Simulation summary

With r2SCAN ΔSCF on HSE06 geometries, we obtain for an O atom (bonded to 2 Si at 1.63 Å with an angle of 122°; 4.3 Å from the defect's centre; 3.1 Å into the amorphous SiO2 from the interface at the Si face (0001) of 4H-SiC) at an O vacancy (charge 0; 5.4 Å into the amorphous SiO2 from the interface at the C face (000-1) of 4H-SiC) in a stack of nitrided SiO2/4H-SiC (polar faces) (remark: atoms' shifts narrowly missed their lab check; one small model of the interface) an O 1s core-level shift relative to the same atom in the defect-free structure of -0.06 eV. With r2SCAN ΔSCF, we obtain for an O atom (of a hydroxyl; neighbours Zn at 2.01 Å (which has 5 O), Zn at 2.15 Å (5 O), In at 2.19 Å (6 O); H at 0.965 Å; 0.96 Å from the defect) at interstitial H (charge -1; as a hydroxyl; nearest metals Zn at 2.4 Å, In at 2.5 Å, Zn at 2.8 Å, Zn at 2.8 Å and Zn at 2.9 Å) in amorphous In-Zn oxide (In:Zn = 2:1) (remark: a learned potential made the glass; it may ionize in a larger cell; metals trap two of the electrons, and in HSE06 such forms are almost never as stable as charge +1; includes a lasting rearrangement of the glass; without the cell's charged background, about 0.2 eV higher per unit of positive charge) an O 1s binding energy relative to the average for oxygen in the defect-free film of 1.34 eV.